Simulation summary

OH/H-terminated Si(100)-(2×1) (one of each per dimer, all OH on the same side of the dimer row), C atom (in C6H16HfN2; bonded to 3 H and N; one of 2 alike) of the adsorbed product of the step O-H* + O-Hf(NEtMe)3* → (O)2Hf(NEtMe)2* + HNEtMe (earlier: Hf(NEtMe)4 binds at O-H and loses NEtMe as HNEtMe), adsorbed at an areal density of 0.85/nm² by PBEsol ΔSCF on r2SCAN+rVV10 geometries (remark: its lab check passed, but had no case like this; the product may have lower forms) → E_B(C 1s) (adsorbate-free surface E_vac = 0, calibrated to one experimental line) 290.26 eV
baddeleyite-type HfO2, Zr_Hf-V_O associate, O sublattice position coordinated by 3 Hf atoms, mean separation 2.08 Å, total spin magnetization 1 μB (charge state +1), 0 μB (charge state 0), metastable state of the 0 defect by DD-r2SCAN (remark: such values missed their lab check) → E_em^vert (e⁻ capture, initial q = +1) 0.98 eV, vertical electron photoionization energy of the defect in charge state 0 3.03 eV
gas-phase dissociation n-Si4H10 → Si2H5 + Si2H5, parent molecule: tetrasilane by PBE0-D3(BJ)//ωB97X-D3(BJ) (remark: not checked against measurements) → bond cleavage energy at 0 K 3.08 eV
InGaZnO4 [P2/m, no. 10], Al_Zn-O_i associate, Ga and Zn ordered in rows, charge -1, on the O site with 2 Ga at 1.89 to 1.90 Å and 2 Zn at 1.99 to 2.34 Å, atom: O with 1 Al at 1.76 Å, 1 Ga at 1.79 Å and 1 Zn at 2.04 Å, part of the defect by PBEsol ΔSCF on r2SCAN geometries (remark: such values missed their lab check) → ΔE_B(O 1s) relative to the perfect-crystal O site average -1.64 eV
Si3N4 on the polar planes of GaN, Si atom (bonded to 3 N at 1.73 to 2.10 Å and 1 Ga at 2.52 Å; 2.5 Å from the defect's centre; 1.7 Å into the amorphous Si3N4 from the interface at the Ga face (0001) of GaN) at a Ga dangling bond (backed by three N) (charge -1; 0.5 Å into the GaN from the interface at the Ga face (0001) of GaN) in a stack by PBEsol ΔSCF on HSE06 geometries (remark: atoms' shifts narrowly missed their lab check; one small model of the interface; the defect has rebonded away from its first site; the frozen core made Si's shifts 12% too large in test molecules) → Si 2p binding energy shift relative to the average inside the defect-free amorphous Si3N4 -0.82 eV, initial-state part of ΔE_B(Si 2p) w.r.t. the mean E_B of interior sites in amorphous Si3N4 with the defect absent -0.22 eV, ΔBE(Si 2p), final-state component, w.r.t. avg. BE inside defect-free a-Si3N4 -0.60 eV
C2H4 adsorbate on Cu(111) by detailed balance with unit sticking on optB88-vdW//rev-vdW-DF2 (remark: the same calculation in rev-vdW-DF2 missed its lab check on binding energies) → log10 of the thermal desorption rate constant k_des in s⁻¹ at 200 °C 11.6, log10 of the thermal desorption rate constant k_des in s⁻¹ at 300 °C 12.2, log10 of the thermal desorption rate constant k_des in s⁻¹ at 400 °C 12.6
bare W(110) slab, reaction Ru(dmbd)(CO)3 → C9H9O3Ru* + H* (by C-H scission; Ru(dmbd)(CO)3 = tricarbonyl(2,3-dimethylbutadiene)ruthenium), surface cell area 1.13 nm² by optB88-vdW//r2SCAN+rVV10 (remark: r2SCAN+rVV10 missed its lab check on barriers) → activation energy E_a referenced to the adsorbed state 0.97 eV, transition-state energy referenced to the reactants at infinite separation -3.77 eV
gas-phase dissociative ionization e⁻ + Ga(iPr) → Ga⁺ + iPr + 2 e⁻ by ωB97M-V//ωB97X-D3(BJ) (remark: not checked against measurements) → thermodynamic threshold (T = 0 K) 8.12 eV
(Ca, Ti) co-doped layered hexagonal GaN with 8.33% Ca and 8.33% Ti on the cation sites, layers held flat, unstressed, disorder represented by a single Ga40Ca4Ti4N48 quasirandom cell by PBEsol (remark: not checked against measurements) → relative energy (wurtzite phase = 0) 325.6 meV per formula unit
SiF* dissociation to F* + Si* over Si-terminated TaSi2(10-12) by harmonic transition-state theory on RPBE//rev-vdW-DF2 (remark: the surface itself rearranges; the barrier may be too low, as DFT didn't follow the whole path; a much lower path may exist) → 200 °C forward rate constant, log10(k/s⁻¹) -1.2, 300 °C forward rate constant, log10(k/s⁻¹) 1.3, 400 °C forward rate constant, log10(k/s⁻¹) 3.1, log10 of the reverse rate coefficient in s⁻¹ per surface site at 300 °C, for unit coverages of the reacting species 2.4
α-Al2O3 [R-3c], C on O's site next to a vacancy of O, in the lowest form on its migration path by HSE06 (remark: a rival form or path lies close; not checked against measurements) → relaxation volume for q = -2, E_F at the VBM 10.2 Å3, relaxation volume of the defect with charge -2, electron chemical potential at the CBM -6.2 Å3
α-cristobalite SiO2(101) surface with 4.9 single silanol groups per nm², C atom (in C7H12HfNO2; bonded to 3 H and N; one of 2 alike) of the adsorbed product of the step O-Hf(C5H5)(NMe2)2* + H2O2 → O-Hf(C5H5)(NMe2)(OOH)* + HNMe2 (earlier: HfCp(NMe2)3 binds at O-H and loses NMe2 as HNMe2), adsorbed at an areal density of 0.61/nm² by r2SCAN ΔSCF on r2SCAN+rVV10 geometries (remark: its lab check passed, but had no case like this; the product may have lower forms) → E_B(C 1s) (adsorbate-free surface E_vac = 0, calibrated to one experimental line) 290.75 eV